DFT results

tetragonal strontium orthostannate in P4₂/ncm, tetragonal was studied in r²SCAN+rVV10, where its formation energy equals -2.72 eV per atom.